B_Ru substitutional defect in amorphous Ru70Ta30, site average by r²SCAN (remark: not checked against measurements; a learned potential made the glass; some hops differ from the host atom's; sites were chosen for an easy hop of the host's atom) → binding energy of the solute–V_Ru pair at neighbouring sites (positive = bound) 0.54 eV
amorphous In-Zn mixed oxide with a molar In-to-Zn ratio of 1:2, Zn atom (bonded to 4 O; 3.22 Å from the defect) at interstitial H (charge -1; as H on metal; nearest metals Zn at 1.7 Å, In at 2.0 Å, Zn at 2.7 Å, In at 2.8 Å and Zn at 2.9 Å) by HSE06 on r2SCAN geometries (remark: such values missed their lab check; a learned potential made the glass; usually not the lowest form at this charge; includes a lasting rearrangement of the glass) → electric quadrupole interaction constant C_Q(⁶⁷Zn) 20.8 MHz